Simulation summary

With LDA, we obtain for NbTi3C4 [P-43m] a mass density of 4.615 g/cc, a mean nearest-neighbour distance of 2.024 angstrom, a cell parameter a of 4.678 angstrom and a mean distance d_avg of the 4 nearest atoms from the Nb site of 2.038 angstrom.